At the PET-MAD-S 1.6 (machine-learned potential) level, YScAg3 (space group Cmcm) shows a bulk modulus of 74 GPa.
According to GGA-PBEsol, the barium strontium platinum germanide BaSrPtGe (space group R3m) has an electrical resistivity at 300 K of 63 uOhm cm.